DFT results

PBEsol on HSE06 geometries run on wurtzite GaN [P63mc], Ca on Ga's site next to Ca on Ga's site, charge -1, spin 1/2, about Cs symmetry, nucleus: Ga with 4 N at 1.94 to 1.96 Å, 3.36 Å from the atom with the most spin finished: ⁶⁹Ga nuclear quadrupole coupling eQV_zz/h = 3.67 MHz, Voronoi atomic spin population ρ = -0.001 electrons